Calculated properties

BaGdCuO2(BO3) [P4bm, no. 100], (100) surface plane by r2SCAN → ionization potential (IP) 5.65 eV
MgVO2 [R-3m, no. 166] by r2SCAN+U → cell volume per atom 9.7 Å^3/atom
BaCN2 [R-3c] by r2SCAN → G-modulus 9 GPa, Young modulus 25 GPa
ScCo3Al2 [P-3m1, no. 164] by r2SCAN → largest atomic magnetic moment 0.76 Bohr magnetons, saturation magnetic polarisation Js 0.00 T, absolute value of the spin polarization at EF 0.00 %, energy by which FM order is favored over the best competing order -11 meV per magnetic atom
Rb4As2S5 [Cm, no. 8] by r2SCANh → theoretical lowest direct bandgap 3.14 eV, theoretical SOC-corrected band gap 2.99 eV, theoretical density 2.91 g/cm³, ΔE vs. competing phases 27 meV atom⁻¹
Ni2Rh7 [P-31m, no. 162] by r2SCAN → net magnetization 0.00 μB per atom
Cu2SnSe2S [Cc, no. 9] by r2SCAN → heat of formation -0.36 eV per atom
MnAl3 [I4/mmm, no. 139] by r2SCAN → largest atomic magnetic moment 2.91 Bohr magnetons, saturation magnetic polarisation Js 0.00 T, absolute value of the spin polarization at EF 0.00 %, energy by which FM order is favored over the best competing order -41 meV per magnetic atom
HgCdSeS [Cc, no. 9] by r2SCAN → bulk elastic modulus 55 GPa
low-temperature monoclinic BaBiO3 [P21/c] by r2SCAN → heat of formation -2.00 eV per atom
SrMgSi [Pnma] by LAK → theoretical electronic band gap 0.35 eV
pseudobrookite Ga2TiO5 by AFQMC on the volume (with the RPA's size correction) → bulk modulus K calculated with AFQMC 178.1 GPa, V0 (AFQMC) 11.04 Å^3/atom, auxiliary-field quantum Monte Carlo correction to the volume -0.5 %
Fe6CoGe [P4/mmm, no. 123] by r2SCAN → heat of formation -0.07 eV per atom
Li2MnSi2O6 [Fdd2, no. 43] by r2SCAN+U → bulk elastic modulus 75 GPa
ordered Sn0.5Ge0.5Se [Pmc21, no. 26] by rev-vdW-DF2 → theoretical density 5.72 g/cm³, ΔE vs. competing phases 10 meV atom⁻¹
GeSeS [P21/c, no. 14] by HSE06+D3 → heat of formation -0.34 eV per atom